Calculations on hexagonal AlSc₃N₂ (space group P6₃/mmc) with DFT-r2SCAN yield a formation energy of -1.6 eV/atom.

With DFT-HSE06, we obtain for tetragonal In₂CuPSe₂ (space group I-4m2) a formation energy of -0.5 eV/atom.

Calculations on rhombohedral Pb₃₁GeSe₃₂ (space group R3m) with DFT (LDA) yield a formation energy of -0.5 eV/atom.

With DFT-r2SCAN, we obtain for CaRh4Bi12 (space group Im-3) a formation energy of -0.3 eV/atom.

Calculations on tetragonal GaZn₂CuTe₄ (space group I-42m) with HSEsol yield a formation energy of -0.5 eV/atom.

Calculations on monoclinic NiY₂F₈ (space group C2/m) with r²SCAN+U yield a formation energy of -3.9 eV/atom.

Calculations on tetragonal ZnK₂GeTe₄ (space group I-42m) with r²SCAN+rVV10 yield a formation energy of -0.7 eV/atom.

With r²SCAN+rVV10, we obtain for Sb2TeS2 (space group Pnma) a formation energy of -0.2 eV/atom.

Calculations on spinel CdIn2Se4 (space group Fd-3m) with DFT-r2SCAN yield a formation energy of -0.7 eV/atom.

Calculations on tetragonal Ti₁₅Pb₁₆GeO₄₈ (space group I4/mmm) with r²SCANh yield a formation energy of -2.5 eV/atom.

Calculations on rhombohedral LaCa₄Te₅ (space group R-3m) with r²SCAN+rVV10 yield a formation energy of -1.9 eV/atom.

Calculations on galena (PbS) with r²SCAN+rVV10 yield a formation energy of -0.7 eV/atom. Measurements on it find a formation enthalpy of -100 kJ/mol (298 K).

Calculations on orthorhombic CuHf₄Si₃ (space group Pmm2) with r²SCAN+rVV10 yield a formation energy of -0.7 eV/atom.

With HSE06+D3, we obtain for NaYHgS3 (space group Cmcm) a formation energy of -1.4 eV/atom.

Calculations on hexagonal RuZrAs with r²SCAN+rVV10 yield a formation energy of -1.0 eV/atom.

With DFT-r2SCAN, we obtain for orthorhombic Pt₂₄CuCa₇O₄₈ (space group Cmmm) a formation energy of -1.2 eV/atom.

Calculations on tetragonal Nb₂La₃N₆ (space group I4/mmm) with DFT-r2SCAN yield a formation energy of -1.6 eV/atom.

With DFT-r2SCAN, we obtain for Ba2Ca2Al15 (space group R-3m) a formation energy of -0.1 eV/atom.

Calculations on Cu3Be (space group P4/mmm) with DFT-r2SCAN yield a formation energy of 0.0 eV/atom.

With r²SCAN+rVV10, we obtain for tetragonal HgLi₂SiO₄ (space group I-42m) a formation energy of -2.2 eV/atom.

Calculations on Sr2Bi (space group I4/mmm) with r²SCAN+rVV10 yield a formation energy of -0.9 eV/atom.

Calculations on tetragonal Sc₄As₂O (space group I4/mmm) with r²SCAN+rVV10 yield a formation energy of -1.8 eV/atom.

Calculations on TiSi2O6 (space group C2/c) with HSEsol yield a formation energy of -3.1 eV/atom.

With DFT-r2SCAN, we obtain for cubic Mo₄ZrHf (space group F-43m) a formation energy of -0.1 eV/atom.